## pyrite-type lead dioxide
HSE06 with spin-orbit coupling results
E<sub>inv</sub> (HSE06, negative for inverted bands): -0.09 eV
SOC-included electronic gap at the HSE06 level: 0.00 eV

## PbBi<sub>2</sub>Te<sub>2</sub>Se<sub>2</sub> (space group R-3m, rhombohedral)
HSE06 with spin-orbit coupling results
E<sub>inv</sub> (HSE06, negative for inverted bands): -0.45 eV
SOC-included electronic gap at the HSE06 level: 0.35 eV
topologically nontrivial band gap calculated with HSE06: 0.35 eV

## SrCaIn4Sb2As2 (space group P21/m)
HSE06 with spin-orbit coupling results
E<sub>inv</sub> (HSE06, negative for inverted bands): 0.98 eV
SOC-included electronic gap at the HSE06 level: 0.65 eV